Computed values

r2SCAN on r2SCAN+rVV10 geometries gives a C atom (in C3H9Si; bonded to 3 H and Si; one of 3 alike) of reacted SiMe3(OMe) (split into C3H9Si (on O) and CH3O (on Mo)) on Mo(110) with half a monolayer of O adsorbed at three-fold hollows in a (2×1) pattern (coverage 0.89 × 10¹⁴ cm⁻²) (remark: other products may be lower) a ground-state Bader charge of C of -0.78 e, a Bader charge on core-ionised C, counting the hole's positive charge of -1.42 e, a gain in QTAIM electron population of the adsorbate due to the core hole (exaggerates the charge transfer) of 0.26 and a range (max − min) of C 1s shifts over like atoms in the initial-state approximation of 0.12 eV.
r2SCAN on r2SCAN+rVV10 geometries gives a C atom (in C9H9O3Ru; bonded to O and Ru) of the adsorbed product of the step Ru(dmbd)(CO)3 → C9H9O3Ru* + H* (Ru(dmbd)(CO)3 dissociates at a C-H bond of one of the diene's methyls; dmbd = 2,3-dimethylbutadiene) on Ru(0001)-(2×2) with 0.25 ML of O in hcp sites (coverage 0.99 × 10¹⁴ cm⁻²) (remark: the product may have lower forms) a ground-state Bader charge of C of 1.07 e, a Bader charge on core-ionised C, counting the hole's positive charge of 0.41 e and a gain in QTAIM electron population of the adsorbate due to the core hole (exaggerates the charge transfer) of 0.95.
r2SCAN on r2SCAN+rVV10 geometries predicts that a C atom (bonded to 2 H, N and C) of intact adsorbed (3-aminopropyl)triethoxysilane on OH-terminated m-HfO2(-111) (terminal OH: 2.3 nm⁻², bridging OH: 2.3 nm⁻²) (coverage 0.76 × 10¹⁴ cm⁻²) (remark: partly dissociated, with a bond stretched by over 18%; a bond of the surface opens) has a ground-state Bader charge of C of 0.33 e, a Bader charge on core-ionised C, counting the hole's positive charge of -0.76 e and a gain in QTAIM electron population of the adsorbate due to the core hole (exaggerates the charge transfer) of 0.14.
r2SCAN gives C on Al's site next to C on O's site in alpha-Al2O3 (R-3c) (charge -3, atom: C with 1 C at 1.25 Å and 3 Al at 1.96 to 2.11 Å, part of the defect) a ground-state Bader charge of C of -0.74 e.
r2SCAN on r2SCAN+rVV10 geometries predicts that a C atom (bonded to 3 H and Ga; one of 3 alike) of intact adsorbed GaMe3 on α-quartz SiO2(0001) with a geminal silanol density of 9.7 nm⁻² (coverage 0.70 × 10¹⁴ cm⁻²) has a ground-state Bader charge of C of -0.39 e, a Bader charge on core-ionised C, counting the hole's positive charge of -1.21 e, a gain in QTAIM electron population of the adsorbate due to the core hole (exaggerates the charge transfer) of 0.07 and a range (max − min) of C 1s shifts over like atoms in the initial-state approximation of 0.33 eV.
r2SCAN on r2SCAN+rVV10 geometries predicts that a C atom (in C2H5; bonded to 3 H and C, and to W of the surface) of reacted ZnEt2 (split into C2H5Zn (on W) and C2H5 (on W)) on W(110) (clean surface) (coverage 0.88 × 10¹⁴ cm⁻²) (remark: other products may be lower) has a ground-state Bader charge of C of -0.06 e, a Bader charge on core-ionised C, counting the hole's positive charge of -1.12 e and a gain in QTAIM electron population of the adsorbate due to the core hole (exaggerates the charge transfer) of 0.60.
r2SCAN on r2SCAN+rVV10 geometries predicts that a C atom (in C4H10AlO; bonded to H, O and 2 C) of reacted AlMe2(OiPr) (split into C4H10AlO (on Si) and CH3 (on Si)) on Si(100)-p(2×2) (clean, buckled dimers) (coverage 0.85 × 10¹⁴ cm⁻²) (remark: other products may be lower; less sure, as electrons probably drifted into a level that the hole pulls down) has a Bader charge on core-ionised C, counting the hole's positive charge of -0.64 e and a gain in QTAIM electron population of the adsorbate due to the core hole (exaggerates the charge transfer) of 0.28.
r2SCAN on r2SCAN+rVV10 geometries gives a C atom (bonded to H, 2 C and Zr; one of 5 alike) of intact adsorbed ZrCp(NMe2)3 on bare TiN(100) (coverage 0.86 per nm²) (remark: the hole is probably overscreened in this small cell; a charge-transfer final state, so the main line may lie higher) a Bader charge on core-ionised C, counting the hole's positive charge of -1.29 e and a gain in QTAIM electron population of the adsorbate due to the core hole (exaggerates the charge transfer) of 0.90.
r2SCAN on r2SCAN+rVV10 geometries gives a C atom (in C8H10O2Ru; bonded to 2 H, C and Ru; one of 2 alike) of reacted tricarbonyl(2,3-dimethylbutadiene)ruthenium (split into C8H10O2Ru (on Al and Ru) and CO (on Ru)) on bare RuAl(110) (coverage 1.00 per nm²) (remark: other products may be lower; a charge-transfer final state, so the main line may lie higher) a Bader charge on core-ionised C, counting the hole's positive charge of -1.21 e and a gain in QTAIM electron population of the adsorbate due to the core hole (exaggerates the charge transfer) of 0.89.
r2SCAN on r2SCAN+rVV10 geometries predicts that a C atom (in CH3; bonded to 3 H, and to In of the surface) of reacted (3-dimethylaminopropyl)dimethylindium (split into C6H15InN (on O) and CH3 (on In)) on bare amorphous InGaZnO4 (coverage 0.86 per nm²) (remark: one small patch, and a learned potential made the glass; other products may be lower) has a ground-state Bader charge of C of -0.34 e, a Bader charge on core-ionised C, counting the hole's positive charge of -1.22 e and a gain in QTAIM electron population of the adsorbate due to the core hole (exaggerates the charge transfer) of 0.39.
r2SCAN on r2SCAN+rVV10 geometries predicts that a C atom (bonded to 2 H and 2 C; one of 2 alike) of intact adsorbed BuSH on Cu(111) (clean surface) (coverage 1.14 × 10¹⁴ cm⁻²) has a ground-state Bader charge of C of 0.05 e and a range (max − min) of C 1s shifts over like atoms in the initial-state approximation of 0.27 eV.